DFT results

DD-PBE0 on HSE06 geometries predicts that F on O's site next to Y on Zr's site in HfZrO4 [Pc] (polar orthorhombic phase, Hf and Zr in alternate (001) planes, charge -1, spin 1/2, on the O site with 1 Hf and 2 Zr at a mean 2.11 Å, about C1 symmetry, nucleus: Zr with 6 O at 2.11 to 2.40 Å and 1 F at 2.19 Å, with the most spin) (remark: hardly checked against measurements for such a metal; this charge is never the stable one; the orbital term is left out, and may be large; the isotropic part lacks core polarization) has an axial ⁹¹Zr hyperfine coupling b (A∥ = a + 2b) of -13.2 MHz.
r2SCAN on HSE06 geometries gives Pd on Zr's site in monoclinic ZrO2 [P21/c] (charge -3, spin 1/2, about C1 symmetry, nucleus: Zr with 7 O at 1.96 to 2.31 Å, 3.69 Å from the atom with the most spin) (remark: hardly checked against measurements for such a metal; the isotropic part lacks core polarization; in a test radical the isotropic part was over 25% off the all-electron value) an axial ⁹¹Zr hyperfine coupling b (A∥ = a + 2b) of 0.61 MHz.